Computed values

compound, space group, method, remark, Pugh's ratio B/G, longitudinal speed of sound [km s⁻¹], shear wave velocity [km s⁻¹], Debye-averaged speed of sound [km s⁻¹], θ_D [K], minimum lattice thermal conductivity [W/(m·K)]
Sc2TiGa9, P4/mmm, DFT (r2SCAN), "metallic, and in good metals electrons carry most of the heat", 2.53, 4.58, 2.33, 2.61, 306, 0.80
YMg12, I4/mmm, DFT (r2SCAN), "metallic, and in good metals electrons carry most of the heat", 1.31, 6.34, 3.90, 4.31, 447, 0.96
La8AuZn2, C2/m, DFT (r2SCAN), "metallic, and in good metals electrons carry most of the heat", 2.74, 2.83, 1.40, 1.57, 148, 0.32
HfNb3Sn2C2, P3m1, DFT (r2SCAN), "metallic, and in good metals electrons carry most of the heat", 2.14, 5.41, 2.90, 3.24, 381, 0.97